{"compound": "intermetallic Mo3IrPt2(1 0 0) surface", "space_group": "P2/m", "system": "9.7 Å thick", "method": "BEEF-vdW", "remark": "doubtful: it includes the strain energy of another functional's geometry", "surface energy [J/m²]": 2.38}
{"compound": "BeZn2SeTe2(11-20) surface", "space_group": "P3m1", "system": "10.2 Å thick", "method": "BEEF-vdW", "remark": "doubtful: it includes the strain energy of another functional's geometry", "surface energy [J/m²]": 0.30}
{"compound": "intermetallic Mg3RhPt2(10-10) surface", "space_group": "P-3m1", "system": "11.4 Å thick", "method": "DFT (r2SCAN)", "surface energy [J/m²]": 1.87}
{"compound": "CaPt2GeSi(1 0 0) surface", "space_group": "P4/nmm", "system": "12.7 Å thick", "method": "vdW-DF3-opt2", "remark": "doubtful: it includes the strain energy of another functional's geometry", "surface energy [J/m²]": 1.04}
{"compound": "indium telluride (In2Te)", "space_group": "C2/m", "system": "(0 0 1)-oriented surface, 12.4 Å thick", "method": "MACE-MPA-0 (machine-learned potential)", "surface energy [J/m²]": 0.01}
{"compound": "niobium molybdenum nitride (NbMoN)", "space_group": "P4/nmm", "system": "(1 0 0)-oriented surface, 7.7 Å thick", "method": "DFT (r2SCAN)", "surface energy [J/m²]": 3.28}
{"compound": "iron boride (Fe5B2)", "space_group": "Cmmm", "system": "(1 0 0)-oriented surface, 5.8 Å thick", "method": "DFT (PBEsol)", "surface energy [J/m²]": 3.26}
{"compound": "CoTi2S4", "space_group": "C2/m", "system": "(001) surface, 5.1 Å film", "method": "DFT-LDA", "remark": "doubtful: it includes the strain energy of another functional's geometry", "surface energy [J/m²]": 1.77}
{"compound": "intermetallic AuAg(1 1 0) surface", "space_group": "Pmma", "system": "12.2 Å thick", "method": "rev-vdW-DF2", "remark": "doubtful: it includes the strain energy of another functional's geometry", "surface energy [J/m²]": 1.22}
{"compound": "intermetallic TiPtCuAl(1 1 0) surface", "space_group": "F-43m", "system": "10.8 Å thick", "method": "DFT-LDA", "remark": "doubtful: it includes the strain energy of another functional's geometry", "surface energy [J/m²]": 1.99}
{"compound": "manganese iron germanide (MnFe2Ge)", "space_group": "Fm-3m", "system": "(1 1 0)-oriented surface, 7.9 Å thick", "method": "DFT (r2SCAN)", "remark": "doubtful: it includes the strain energy of another functional's geometry", "surface energy [J/m²]": 1.72}
{"compound": "titanium lead oxide (Ti6Pb2O)", "space_group": "P-3m1", "system": "(10-10)-oriented surface, 15.4 Å thick", "method": "DFT-LDA", "remark": "doubtful: it includes the strain energy of another functional's geometry", "surface energy [J/m²]": 1.61}
{"compound": "intermetallic Sc5AuAl4(1 1 0) surface", "space_group": "P4/mmm", "system": "4.8 Å thick", "method": "hybrid DFT (HSE06)", "remark": "doubtful: it includes the strain energy of another functional's geometry", "surface energy [J/m²]": 1.32}
{"compound": "MgBi2O6", "space_group": "P42/mnm", "system": "(001) surface, 19.6 Å film", "method": "DFT-LDA", "remark": "doubtful: it includes the strain energy of another functional's geometry", "surface energy [J/m²]": 2.03}
{"compound": "barium cadmium oxide (BaCdO2)", "space_group": "Pnma", "system": "(0 0 1)-oriented surface, 6.0 Å thick", "method": "optB88-vdW", "remark": "doubtful: it includes the strain energy of another functional's geometry", "surface energy [J/m²]": 1.16}
{"compound": "ordered CaSnAs0.5P0.5(1 1 0) surface", "space_group": "P4mm", "system": "8.9 Å thick", "method": "hybrid DFT (HSE06)", "remark": "doubtful: it includes the strain energy of another functional's geometry", "surface energy [J/m²]": 0.42}
{"compound": "francium copper oxide (FrCuO2)", "space_group": "Cmcm", "system": "(1 0 0)-oriented surface, 11.0 Å thick", "method": "DFT (PBEsol)", "surface energy [J/m²]": 0.17}
{"compound": "Sc5HfZn6", "space_group": "Cmmm", "system": "(010) surface, 20.9 Å film", "method": "mBEEF", "remark": "doubtful: it includes the strain energy of another functional's geometry", "surface energy [J/m²]": 1.42}
{"compound": "intermetallic NiCu3(1 0 0) surface", "space_group": "I4/mmm", "system": "3.6 Å thick", "method": "WC", "remark": "doubtful: it includes the strain energy of another functional's geometry", "surface energy [J/m²]": 2.35}
{"compound": "NbRhNi", "space_group": "Amm2", "system": "(010) surface, 5.4 Å film", "method": "DFT (PBEsol)", "remark": "doubtful: the cell's symmetry or starting geometry may have kept it from a lower structure", "surface energy [J/m²]": 2.87}
{"compound": "USbSe(1 0 0) surface", "space_group": "P4/nmm", "system": "6.1 Å thick", "method": "DFT (PBEsol)", "surface energy [J/m²]": 0.98}
{"compound": "Pr2CuO4 (praseodymium cuprate)", "space_group": "I4/mmm", "system": "(1 0 0)-oriented surface, 9.8 Å thick", "method": "DFT (PBEsol)", "surface energy [J/m²]": 1.13}
{"compound": "Mn2Fe3Al3", "space_group": "Immm", "system": "(010) surface, 5.9 Å film", "method": "DFT (PBEsol)", "remark": "doubtful", "surface energy [J/m²]": 2.65}
{"compound": "BaMnCoP2", "space_group": "I-4m2", "system": "(100) surface, 3.8 Å film", "method": "DFT (PBEsol)", "surface energy [J/m²]": 1.44}
{"compound": "intermetallic Y2Au2Bi(1 0 0) surface", "space_group": "P4/mbm", "system": "3.9 Å thick", "method": "optB88-vdW", "remark": "doubtful: it includes the strain energy of another functional's geometry", "surface energy [J/m²]": 1.03}
{"compound": "barium selenide (Ba2Se3)", "space_group": "P-1", "system": "(0 1 0)-oriented surface, 4.9 Å thick", "method": "DFT (PBEsol)", "surface energy [J/m²]": 0.50}
{"compound": "MoPd2Ge3", "space_group": "Pmc21", "system": "(010) surface, 9.3 Å film", "method": "hybrid DFT (HSE06)", "remark": "doubtful: it includes the strain energy of another functional's geometry", "surface energy [J/m²]": 2.36}
{"compound": "intermetallic Y3Cu2(1 1 0) surface", "space_group": "Cmmm", "system": "4.2 Å thick", "method": "MACE-MPA-0 (machine-learned potential)", "surface energy [J/m²]": 1.06}
{"compound": "intermetallic TaNb3Mo(1 0 0) surface", "space_group": "P-1", "system": "10.3 Å thick", "method": "DFT (PBEsol)", "surface energy [J/m²]": 2.79}
{"compound": "ordered In0.75Al0.25As(11-20) surface", "space_group": "P3m1", "system": "8.4 Å thick", "method": "HISS", "remark": "doubtful: it includes the strain energy of another functional's geometry", "surface energy [J/m²]": 0.56}
{"compound": "intermetallic Pd4AuIn(0 1 0) surface", "space_group": "C2/m", "system": "3.9 Å thick", "method": "r²SCAN+SOC", "remark": "doubtful: it includes the strain energy of another functional's geometry", "surface energy [J/m²]": 1.56}
{"compound": "MgLa3Al", "space_group": "Cmcm", "system": "(001) surface, 10.9 Å film", "method": "HSE12", "remark": "doubtful: it includes the strain energy of another functional's geometry", "surface energy [J/m²]": 0.79}